NiCo₃ in P6₃/mmc, P = 8 GPa | CHGNet 0.3.0 (machine-learned potential) | enthalpy difference with respect to the P6̄m2 structure: 9.08 meV atom⁻¹